Computed values

crystal; symmetry; case; method; remark; result
Al4Ga3ZnBa2; C222, no. 21; Li atom occupying a Ga lattice site (5-fold site), 1-in-9 replacement; r²SCAN; -; DOS within ~0.4 eV of E_F 0.323 states/eV per atom
Al7La3Mg2; R-3m, no. 166; neutral missing Mg atom, supercell size: 48 atoms; GGA-PBEsol; -; DOS within ~0.4 eV of E_F 0.445 states/eV per atom
Mg2FeRh4Ge; P4/mmm; neutral Fe vacancy, 32-atom cell; r2SCAN+rVV10; -; "DOS within ~0.4 eV of E_F 0.350 states/eV per atom; spin polarization near the Fermi level 0.78 %; total magnetization of the cell 13.81 Bohr magnetons; largest local spin magnetic moment μ_spin 3.551 Bohr magnetons"
Ba2Au3Zn4Ge; P-4m2; Ag substituting for Au (5-fold site), 6.67% Ag; HSEsol; -; DOS within ~0.4 eV of E_F 0.392 states/eV per atom
Cu2YO4; I41/a, no. 88; Lu atom occupying an Y lattice site, 1-in-4 replacement; HLE17; -; "DOS within ~0.4 eV of E_F 0.261 states/eV per atom; spin polarization near the Fermi level 70.21 %; total magnetization of the cell 3.997 Bohr magnetons; largest local spin magnetic moment μ_spin 0.275 Bohr magnetons"
corundum-type titanium(III) oxide; R-3c, no. 167; C atom occupying an O lattice site, 1-in-24 replacement; HSE; -; DOS within ~0.4 eV of E_F 0.062 states/eV per atom
L12 Pt3Ti; -; -; TM; doubtful: the average over energy may be far from the value at the Fermi level itself, and can even change the other way; DOS within ~0.4 eV of E_F 0.704 states/eV per atom
In4NP2As; Pmm2; S substituting for N, 1 in 4; r2SCAN+D3(BJ); -; DOS within ~0.4 eV of E_F 0.107 states/eV per atom
BaB2VO6; R-3, no. 148; Al atom occupying a B lattice site, 1-in-8 replacement; GGA-PBEsol; -; "DOS within ~0.4 eV of E_F 0.312 states/eV per atom; spin polarization near the Fermi level 98.33 %; total magnetization of the cell 4 Bohr magnetons; largest local spin magnetic moment μ_spin 1.117 Bohr magnetons"
Pt7Cu4; P-1; neutral Pt vacancy (site 2 of 4), 33-atom cell; HSE; -; DOS within ~0.4 eV of E_F 0.565 states/eV per atom
Nb3ZrC3; R3m, no. 160; -; vdW-DF-C09; -; DOS within ~0.4 eV of E_F 0.557 states/eV per atom
Fe2LaBa3O9; P-3m1, no. 164; neutral missing Fe atom, supercell size: 30 atoms; LDA+U; -; "DOS within ~0.4 eV of E_F 0.438 states/eV per atom; spin polarization near the Fermi level -35.07 %; total magnetization of the cell 12 Bohr magnetons; largest local spin magnetic moment μ_spin 2.912 Bohr magnetons"
Hf2WGa2; P4/mbm; -; GGA-PBEsol; -; DOS within ~0.4 eV of E_F 0.566 states/eV per atom
SrCaN4; C2; Eu substituting for Sr, 1 in 4; r²SCAN; doubtful: the cells may be in different spin or electronic states, so their differences needn't come from the stated change; DOS within ~0.4 eV of E_F 0.295 states/eV per atom
In2Y6CO; Fm-3m, no. 225; B atom occupying an O lattice site, 1-in-4 replacement; r²SCAN; -; DOS within ~0.4 eV of E_F 0.356 states/eV per atom
antiperovskite Co3MgC; -; Pb atom occupying a Mg lattice site, 1-in-8 replacement; HSE03; doubtful; "DOS within ~0.4 eV of E_F 0.437 states/eV per atom; total magnetization of the cell 35.28 Bohr magnetons"
Sc4PdGa3; Pmm2; -; rev-vdW-DF2; -; DOS within ~0.4 eV of E_F 0.811 states/eV per atom
Sr2PbO4-type manganese orthogermanate; -; -; GGA-PBEsol; not the ground state; "DOS within ~0.4 eV of E_F 0.156 states/eV per atom; spin polarization near the Fermi level 70.26 %; largest local spin magnetic moment μ_spin 4.217 Bohr magnetons"
VTiW2O8; P2/m, no. 10; neutral missing O atom (next to 2 Ti and 1 W), supercell size: 24 atoms; r2SCAN+D3(BJ); not the ground state; "DOS within ~0.4 eV of E_F 0.351 states/eV per atom; spin polarization near the Fermi level 44.87 %; total magnetization of the cell 8.003 Bohr magnetons; largest local spin magnetic moment μ_spin 1.765 Bohr magnetons"
ZrCo4Au; F-43m; neutral Zr vacancy, 24-atom cell; WC; -; "DOS within ~0.4 eV of E_F 1.306 states/eV per atom; spin polarization near the Fermi level -71.41 %; total magnetization of the cell 22.74 Bohr magnetons; largest local spin magnetic moment μ_spin 1.537 Bohr magnetons"
Au2Cu3; P4/m; Ni substituting for Au, 1 in 12; r²SCAN; -; DOS within ~0.4 eV of E_F 0.283 states/eV per atom
BaFeRhP2; I-4m2; -; WC; -; DOS within ~0.4 eV of E_F 0.527 states/eV per atom
IrCaO4; P21/c, no. 14; -; LDA; -; "DOS within ~0.4 eV of E_F 0.754 states/eV per atom; largest local spin magnetic moment μ_spin 0.000 Bohr magnetons"
Zr2Pt3NiSi4; P-4m2; neutral Si vacancy (site 2 of 3), 40-atom cell; SOGGA; -; DOS within ~0.4 eV of E_F 0.494 states/eV per atom
SnTaTi2; P42/mmc, no. 131; Hf atom occupying a Ti lattice site, 1-in-16 replacement; r²SCAN; -; DOS within ~0.4 eV of E_F 1.304 states/eV per atom
TaVCSe2; -; Br atom occupying a Se lattice site (next to 3 Ta) in a sheet, 5.56% Br doping; GGA-PBEsol; -; DOS within ~0.4 eV of E_F 0.295 states/eV per atom
Ir4TiLa2P3; P-4m2, no. 115; neutral Ar interstitial, supercell size: 30 atoms; GAM; -; DOS within ~0.4 eV of E_F 0.622 states/eV per atom
AuMgSb; I-4m2, no. 119; neutral missing Mg atom, -2% biaxial strain in the (001) plane, 24-atom supercell; HSE; -; DOS within ~0.4 eV of E_F 0.142 states/eV per atom
CaPd12Sn3; P4/mmm; Pb substituting for Sn (site 2 of 2), 1 in 6; r²SCAN; -; DOS within ~0.4 eV of E_F 0.488 states/eV per atom
Al11MgN8As4; P3m1, no. 156; large pair separation; HSE; -; DOS within ~0.4 eV of E_F 0.059 states/eV per atom
Sc8Ge3BiTe4; R-3m, no. 166; -; GGA-PBEsol; -; DOS within ~0.4 eV of E_F 0.278 states/eV per atom
Al16Ir7Ti6; Fm-3m, no. 225; -; HSE; doubtful; DOS within ~0.4 eV of E_F 0.406 states/eV per atom